Calculated properties

| formula | symmetry | case | functional | remark | isotropic hyperfine coupling constant of ¹⁷⁷Hf [MHz] | axial hyperfine constant b of hafnium-177 with A∥ = a + 2b [MHz] |
|---|---|---|---|---|---|---|
| monoclinic HfO$_{2}$ | No. 14 | Ti in an interstitial position (Ti$_\text{i}$), charge +3, spin 1/2, about C1 symmetry, nucleus: Hf with 7 O at 2.02 to 2.28 Å, 3.44 Å from the atom with the most spin | DFT-HSE06 | hardly checked against measurements for such a metal; the isotropic part lacks core polarization | 6.06 | 0.32 |